Simulation summary

ZnAl2SnAs4 [I-42m] was studied in PET-OMAD-S (machine-learned potential), where its formation energy per atom equals -0.28 eV atom⁻¹.
Within AM05, CoRuPd2Si2 [P-4m2, no. 115] is found to have a density of states within about 0.4 eV of the Fermi energy of 0.834 states/eV per atom, a DOS spin polarization near EF of -41.14 % and a maximum spin magnetic moment on a single atom of 1.139 μB.
SrMgPt2Ga4 [Amm2] was studied in PET-OMat-S (machine-learned potential), where its formation energy per atom equals -0.61 eV atom⁻¹.
Within r2SCAN meta-GGA, La3Ag [P4/mmm, no. 123] is found to have a density of states within about 0.2 eV of the Fermi energy of 1.393 states/eV per atom, a ⟨vF⟩ of 3.080 10⁵ m/s, a free-carrier plasma energy averaged over all directions of 4.299 eV, an in-plane Drude plasma frequency of 4.508 eV, a Drude plasma energy ħω_p along the c axis of 3.847 eV and an orientation-averaged ρλ product of 11.37 10⁻¹⁶ Ω m².
Within r2SCAN meta-GGA, ZrGaAl2 [I4/mmm, no. 139] (at a pressure of 5 GPa) (remark: without LO-TO splitting) is found to have a highest Γ-point phonon frequency of 327 cm-1.
Within rVV10, NOF [P212121] (at 1.5 GPa) (remark: doubtful: the cells may differ in a second way, such as a distortion that only some of them made, so their differences needn't come from the stated change) is found to have a mean distance to the closest neighbouring atom of 1.397 Å, a shortest F nearest-neighbour distance of 1.975 Å and a distance from fluorine to the furthest atom in its first coordination sphere of 1.975 Å.
Within DFT-LDA, L12 TiIr3 is found to have a density of states within about 0.2 eV of the Fermi energy of 0.649 states/eV per atom and a ⟨vF⟩ of 5.071 10⁵ m/s.
MgZn2S3 [P3m1, no. 156] (cell parameters taken from MgCd2S3) was studied in HSE06 hybrid DFT, where its calculated lowest direct bandgap equals 2.761 eV.